First-principles data

* uncovered (111) face of copper, surface Cu atom (bonded to 9 Cu, and to Cd of the adsorbate; level with the adsorbate-free surface's top heavy atom; one of 3 alike) beside reacted CdMe2 (split into CH3Cd (on Cu) and CH3 (on Cu)), areal coverage of 1.14 per square nanometer: PBEsol ΔSCF on r²SCAN+rVV10 geometries (remark: its lab check passed, but had no case like this; other products may be lower) core-level Cu 2p3/2 binding energy (from the Fermi level, calibrated to one measured line) 932.70 eV, core-level Cu 2p3/2 binding-energy shift (relative to the substrate's own line) -0.11 eV
* α-Al2O3 (R-3c, #167), Ga_Al-Va_Al associate, charge -1, spin 1, about C1 symmetry, nucleus: Ga with 6 O at 1.81 to 2.19 Å, part of the defect, 6.56 Å from the atom with the most spin: HSE06 quadrupole coupling eQVzz/h of ⁶⁹Ga -18.2 MHz, field-gradient asymmetry η 0.65, net spin on the atom (in its Voronoi cell) 0.000 electrons
* amorphous multicomponent oxide with In, Ga and Zn cations in a mole ratio of 1:4:1, Ga atom (bonded to 5 O; 2.80 Å from the defect) at interstitial H (charge -1; as H on metal; nearest metals Ga at 1.7 Å, Zn at 1.8 Å, Ga at 2.8 Å, Ga at 3.0 Å and Ga at 3.1 Å): r2SCAN (remark: such values missed their lab check; a learned potential made the glass; usually not the lowest form at this charge) quadrupole coupling C_Q of ⁷¹Ga -14.5 MHz, field-gradient asymmetry η 0.69
* amorphous In-Zn-O with In:Zn = 1:5, Zn atom (with a share of the trapped electrons; neighbours O at 2.05, 2.08 and 2.34 Å; H at 2.16 Å; nearest metal Zn at 2.52 Å; 1.7 Å from the defect) at an O vacancy holding one H (charge -1; as H on metal; the missing O was bonded to 1 In and 3 Zn; nearest metals Zn at 1.7 Å, Zn at 1.9 Å, In at 2.1 Å, Zn at 2.6 Å and Zn at 2.9 Å): r²SCAN ΔSCF (remark: not checked against measurements; a learned potential made the glass; it may ionize in a larger cell; metals trap two of the electrons, and in HSE06 such forms are almost never as stable as charge +1; without the cell's charged background, about 0.2 eV higher per unit of positive charge) core-level Zn 2p binding-energy shift (relative to its element's mean in the defect-free film) -0.21 eV
* amorphous Ga-Zn-O with Ga:Zn = 1:2, O atom (neighbours Ga at 1.80 Å (which has 4 O), Ga at 1.84 Å (5 O), Zn at 2.01 Å (4 O)), melt-quench model no. 4, without defects, 1 eV smearing, energy calibration from the experimental ZnO peak position: LAK with a full core hole on r²SCAN geometries (remark: not checked against measurements; a learned potential made the glass) peak cross-section of the O K-edge absorption (1st of 4 peaks) 1.08 Mb, peak cross-section of the O K-edge absorption (2nd of 4 peaks) 0.83 Mb, peak cross-section of the O K-edge absorption (3rd of 4 peaks) 0.51 Mb, peak cross-section of the O K-edge absorption (4th of 4 peaks) 0.52 Mb
* an N vacancy near the interface of SiO2 on Si3N4 (model 2), 1.2 Å into the amorphous Si3N4 from interface 2, at a site bonded to 3 Si: HSE06 (remark: one site in one model; the defect moves or rebonds away from this site; this method missed its lab check) effective correlation energy U (charge 0) -1.55 eV
* Ru(0001) with one fcc-bound H atom per top-layer Ru atom, C atom (in a molecule with no bond to the surface; bonded to 2 H and 2 C; one of 4 alike) of intact adsorbed HexSH, areal coverage of 0.99 per square nanometer: r²SCAN+rVV10 bond length C-H 1.10 Å, bond length C-C 1.52 Å, height above the adsorbate-free surface's top heavy atom 4.1 Å
* amorphous Nb2O5, reaction Nb-O + NH3 → Nb-NH2 + H-O of one molecule with one Nb-O bond, at one 3.39 Å bond picked for a low transition state, with the attacked Nb bonded to 5 O, and the leaving O to 2 Nb at angles of 113° and 134° to the bond: r²SCAN+rVV10 (remark: a learned potential made the glass; other bonds change too; the attacked bond doesn't fully break; counted from a lower form of the glass) zero-point correction to the transition-state energy (relative to the free gas and the empty glass) 0.03 eV, zero-point correction to the reaction energy (from the free gas and the empty glass) 0.10 eV